Q: What does the RPA on formation and cohesion (on r²SCAN's orbitals) give for ZrTa2N4 [C2/m] (remark: from hcp Zr)?
A: The formation energy in the random phase approximation is -1.27 eV per atom.

Q: What does the RPA on formation and cohesion (on r²SCAN's orbitals) give for HfNb2C2 [Immm]?
A: The formation energy in the random phase approximation is -0.73 eV per atom and the RPA atomization energy per atom is 7.62 eV per atom.

Q: What does the RPA on formation and cohesion (on r²SCAN's orbitals) give for LaN4Th3 [Cmmm]?
A: The formation energy in the random phase approximation is -1.50 eV per atom.